Simulation summary

r2SCAN+rVV10 run on ordered GaSb0.875As0.125 [F-43m] finished: bulk modulus = 57 GPa
r2SCAN+rVV10 run on DyNi2In [Pmma] finished: bulk modulus = 105 GPa
DFT-r2SCAN run on Hf-Mn-Ir compound Hf2Mn3Ir [R-3m] finished: bulk modulus = 139 GPa
r2SCAN+U+rVV10 run on potassium manganese bromide (KMnBr3) [Pnma] finished: bulk modulus = 25 GPa
r2SCAN+rVV10 run on La4Sb2Te [I4/mmm] finished: bulk modulus = 57 GPa
DFT-r2SCAN run on calcium iridium oxide (Ca3IrO6) [P2_1/c] finished: bulk modulus = 130 GPa
DFT-r2SCAN run on barium yttrium oxide (Ba5YO6) [C2/m] finished: bulk modulus = 82 GPa
DFT-r2SCAN run on double perovskite Sr2CaUO6 finished: bulk modulus = 109 GPa
DFT-r2SCAN run on MgSO3 (magnesium sulphite) [Pnma] finished: bulk modulus = 95 GPa
DFT-r2SCAN run on scandium zirconium nitride (Sc3ZrN3) [C2/m] finished: bulk modulus = 167 GPa
DFT-r2SCAN run on Gd2Cl3 (gadolinium sesquichloride) [C2/m] finished: bulk modulus = 28 GPa
r2SCAN+D4 run on Sb3TeS2 [P-3m1] finished: bulk modulus = 33 GPa